First-principles data

HSE06 on r²SCAN geometries gives a Zn atom (bonded to 3 O; to 4 O without the defect; 2.44 Å from the defect) at an O vacancy (charge +2; the missing O was bonded to 1 In, 1 Ga and 2 Zn; nearest metals In at 2.2 Å, Ga at 2.4 Å, Zn at 2.4 Å, Zn at 2.5 Å and In at 3.6 Å) in amorphous InGaZnO<sub>4</sub> quenched at 270 K/ps (remark: such values missed their lab check; a learned potential made the glass) a quadrupole coupling C_Q of ⁶⁷Zn of 53.0 MHz.
HSE06 (partly with r²SCAN force constants) + T-matrix and Boltzmann transport predicts that Sn on the Si site in zincblende GeSi (ordered structure, neutral charge state, defect concentration 1×10²⁰ cm⁻³) (remark: the same calculation in r2SCAN missed its lab check; the real, disordered material conducts heat much less well) has a mean phonon-defect scattering rate from the mass change alone (0.5 THz) of 0.015 ns⁻¹, a mean phonon-defect scattering rate from the mass change alone (1 THz) of 0.30 ns⁻¹, a mean phonon-defect scattering rate from the mass change alone (1.5 THz) of 2.3 ns⁻¹, a mean phonon-defect scattering rate from the mass change alone (2 THz) of 17 ns⁻¹, a mean phonon-defect scattering rate from the mass change alone (3 THz) of 52 ns⁻¹ and a mean phonon-defect scattering rate from the mass change alone (4 THz) of 25 ns⁻¹.
rev-vdW-DF2//r²SCAN+rVV10 gives the reaction Ru(EtCp)2 → Ru(EtCp)* + EtCp* (Ru(EtCp)2 = bis(ethylcyclopentadienyl)ruthenium) at a full inhibitor layer of bis(dimethylamino)dimethylsilane (bound by SiMe2(NMe2)2 → SiC6H17N2* + ½ H2; 2.0 per nm²) on bare molybdenum(110) (lateral cell area: 1.54 nm²) (remark: not checked against measurements; from a constrained structure, not a true saddle; the inhibitors move aside, over an unknown barrier) a transition-state energy (relative to the separated reactants) of 0.81 eV, an activation barrier (from the adsorbed state) of 1.49 eV and a shift of the transition-state energy by the inhibitor (inhibited less uninhibited surface, each at its best site) of 2.97 eV.
DFT (r2SCAN) predicts that an extra Ru atom in amorphous HfAl2O5 (charge +4, Fermi level at mid-gap, mean over cells' lowest sites) (remark: not checked against measurements; a learned potential made the glass; the glass settled further in some cells) has a solution energy (against bulk Ru) of 5.34 eV and a solution energy (against a free Ru atom) of -0.93 eV.